First-principles data

[r²SCAN] Cd2HgMg2Se5 (C2): crystal density = 5.172 g/cc, average nearest-neighbor distance = 2.599 angstrom, lattice constant a = 13.53 angstrom, lattice parameter b = 6.068 angstrom, c = 9.574 angstrom, cell angle beta (conventional cell) = 134.8 degrees
[GGA-PBEsol] CdGeS3Se3Sn4 (P2/m): crystal density = 5.839 g/cc, average nearest-neighbor distance = 2.823 angstrom, lattice constant a = 7.052 angstrom, lattice parameter b = 4.056 angstrom, c = 9.872 angstrom, cell angle beta (conventional cell) = 90.66 degrees
[GGA-PBE] CdMgO4Zn2 (Amm2): crystal density = 4.905 g/cc, average nearest-neighbor distance = 2.015 angstrom, lattice constant a = 3.355 angstrom, lattice parameter b = 7.994 angstrom, c = 8.369 angstrom, average distance from Mg to its 4 nearest neighbors = 2.019 angstrom
[GGA-PBEsol] MgO3Si (C2/m): crystal density = 3.325 g/cc, average nearest-neighbor distance = 1.704 angstrom, lattice constant a = 12.53 angstrom, lattice parameter b = 2.902 angstrom, c = 5.607 angstrom, cell angle beta (conventional cell) = 100.3 degrees; vs experimental value: MgO3Si (enstatite, Pbca): density 3.194 g/cm³ (at STP)
[r²SCAN] C3Si (Cm): crystal density = 3.148 g/cc, average nearest-neighbor distance = 1.621 angstrom, lattice constant a = 10.02 angstrom, lattice parameter b = 2.890 angstrom, c = 4.703 angstrom, cell angle beta (conventional cell) = 96.50 degrees
[PBE+D3(BJ)] In4Se3S (R3m): crystal density = 5.297 g/cc, average nearest-neighbor distance = 2.630 angstrom, lattice constant a = 4.006 angstrom, c = 49.27 angstrom, average distance from Se to its 3 nearest neighbors = 2.652 angstrom, average distance from S to its 3 nearest neighbors = 2.565 angstrom
[GGA-PBEsol] HfO5Se3Ta3 (Pmm2): crystal density = 9.167 g/cc, average nearest-neighbor distance = 2.152 angstrom, lattice constant a = 3.203 angstrom, lattice parameter b = 6.627 angstrom, c = 8.862 angstrom, average distance from O to its 3 nearest neighbors = 2.083 angstrom
[GGA-PBE] Al7P3Sb4 (C2): crystal density = 3.553 g/cc, average nearest-neighbor distance = 2.480 angstrom, lattice constant a = 13.16 angstrom, lattice parameter b = 5.912 angstrom, c = 9.339 angstrom, cell angle beta (conventional cell) = 98.40 degrees
[GGA-PBE] BaCd2Sr (Fm-3m): crystal density = 5.143 g/cc, average nearest-neighbor distance = 3.613 angstrom, lattice constant a = 8.344 angstrom, average distance from Sr to its 8 nearest neighbors = 3.613 angstrom, average distance from Ba to its 8 nearest neighbors = 3.613 angstrom
[GGA-PBEsol] Ga3InO6 (R3): crystal density = 6.686 g/cc, average nearest-neighbor distance = 1.956 angstrom, lattice constant a = 5.136 angstrom, c = 13.70 angstrom, average distance from Ga to its 6 nearest neighbors = 2.017 angstrom
[rev-vdW-DF2] Sn2Ge2Se2STe (Pm): crystal density = 5.574 g/cc, average nearest-neighbor distance = 2.653 angstrom, lattice constant a = 4.640 angstrom, lattice parameter b = 4.027 angstrom, c = 11.17 angstrom, cell angle beta (conventional cell) = 90.42 degrees
[GGA-PBEsol] CsHO4Se (P2_1/c): crystal density = 3.756 g/cc, average nearest-neighbor distance = 1.639 angstrom, lattice constant a = 8.334 angstrom, lattice parameter b = 6.047 angstrom, c = 11.31 angstrom, cell angle beta (conventional cell) = 120.8 degrees